First-principles data

r²SCAN+rVV10 predicts that SiP2ON4 (P21) (no spin) has a density of 2.98 g/cm³ and a cohesive energy of 5.19 eV/atom.
r²SCAN+rVV10 gives CuZrSbO5 (P-1) a net magnetic moment of 0.00 μB per atom.
r²SCAN+rVV10 gives molybdenum pentoxide (P21/c, #14) a volume of 11.6 Å³ per atom.
HSE gives K3BSe3 (P21/m, #11) a computed band gap of 3.10 eV.
r²SCAN predicts that TiMnCo4Ge2 (I41/amd) has a net magnetic moment of 0.88 μB per atom. Measurements on Co2Mn0.5Ti0.5Ge (alloy, Fm-3m) find a saturation moment per atom of 0.85 μB (low temperature compared to Tc, SQUID magnetometry).
r²SCAN+rVV10 predicts that Bi2Fe3O7 (P21, #4) (remark: with spin-orbit coupling) has an energy above competing phases of 122 meV/atom.
r²SCAN predicts that ReFeNi2 (Cmcm) has a volume of 11.7 Å³ per atom.
r²SCAN+U gives Y3FeO6 (Cmc21, #36) a largest atomic moment of 3.73 μB, a magnetisation of 0.44 T and a lead of parallel spins over the best other order of 1 meV per magnetic atom.
r²SCAN predicts that Cu2IrO4 (Imma, #74) has a density of 8.28 g/cm³, an energy above competing phases of 111 meV/atom, a cohesive energy of 4.49 eV/atom and a states at Fermi level of 0.49 per eV per atom.
r²SCAN predicts that ErMn3B (P4mm, #99) (remark: 4f moments left out) has a largest atomic moment of 2.93 μB, a magnetisation of 1.37 T and a size of the spin polarisation at Fermi level of 58 %.
r²SCAN predicts that CoNiPd6Si4 (P-62m, #189) has a density of 8.92 g/cm³, an energy above competing phases of 53 meV/atom, a cohesive energy of 4.96 eV/atom and a states at Fermi level of 0.18 per eV per atom.
r²SCAN gives Fe3Ru3Ag (C2/m, #12) a density of 10.16 g/cm³, an energy above competing phases of 94 meV/atom, a cohesive energy of 5.01 eV/atom and a states at Fermi level of 0.68 per eV per atom.
r²SCAN+rVV10 predicts that ZrNO4 (P21/m) has a formation energy of -1.90 eV per atom.
r²SCAN gives TcTe2O6 (I4cm, #108) a density of 5.55 g/cm³ and a cohesive energy of 4.32 eV/atom.
r²SCAN gives BeMnSiO4(OH) (P21/c, #14) a shear modulus of 71 GPa and a Young's modulus of 177 GPa.
r²SCAN+rVV10 predicts that BiInWSe5 (P-1) has a density of 7.34 g/cm³, an energy above competing phases of 44 meV/atom, a cohesive energy of 3.92 eV/atom and a states at Fermi level of 0.05 per eV per atom.
r²SCAN+DMFT at 600 K with a fixed double counting, paramagnetic predicts that SmGdCrNiSi4 (Pmmn, #59) (remark: 4f levels left out; 4f moments left out) has a paramagnet's gap by DMFT of 0.0 eV, an instantaneous local moment by DMFT of 2.72 μB and a lasting local moment by DMFT of 1.97 μB.
r²SCAN predicts that Hf6CrMn3Ga2N2 (Imma) has a shear modulus of 108 GPa and a Young's modulus of 258 GPa.
r²SCAN gives Y3HfPt4SnBi3 (P-43m, #215) a formation energy of -1.09 eV per atom.
r²SCAN gives Ba5B29O4 (C2, #5) a volume of 10.8 Å³ per atom.
r²SCAN predicts that Ru2MnSn (Fm-3m) has a shear modulus of 109 GPa and a Young's modulus of 277 GPa.
r²SCAN+rVV10 gives TiO2(CO2) (P-1, #2) a net magnetic moment of 0.00 μB per atom.
r²SCAN gives the silver aluminate(112) surface (I-42d, #122) a surface energy of 1.50 J/m².
r²SCAN predicts that SiAs2Se5 (C2/m, #12) has a net magnetic moment of 0.00 μB per atom.
r²SCAN+U gives Co2SiO4 (Fd-3m) (remark: the magnetic order is undecided) a largest atomic moment of 2.62 μB, a magnetisation of 1.03 T and a lead of parallel spins over the best other order of 0.0 meV per magnetic atom. As measured, Co2SiO4 (olivine, Pnma) has an ordered moment of 3.86 μB (single crystal, for Co, 2.5 K, Co1 site (0,0,0), total moment, single-crystal neutron diffraction).
r²SCAN predicts that Cr2CAs (R-3m, #166) has a density of 6.57 g/cm³, a cohesive energy of 4.46 eV/atom and a states at Fermi level of 0.293 per eV per atom.
r²SCAN+rVV10 gives CoIr2S5 (P21/m, #11) a formation energy of -0.51 eV per atom.
r²SCAN gives Cu5NbO4 (P4/n, #85) a net magnetic moment of 0.00 μB per atom.
r²SCAN gives Th2Mn3Ni7 (P-62m) a density of 9.72 g/cm³, an energy above competing phases of 48 meV/atom, a cohesive energy of 4.81 eV/atom and a states at Fermi level of 0.59 per eV per atom.
r²SCAN predicts that CuGe3 (Cmce, #64) has a density of 6.92 g/cm³, an energy above competing phases of 319 meV/atom, a cohesive energy of 3.56 eV/atom and a states at Fermi level of 0.38 per eV per atom.
r²SCAN+rVV10 gives HgBe4Se5 (P21, #4) a density of 5.52 g/cm³ and a cohesive energy of 3.75 eV/atom.
r²SCAN+rVV10 gives ordered Mg0.5Hg0.5S (Pna21, #33) a net magnetic moment of 0.00 μB per atom.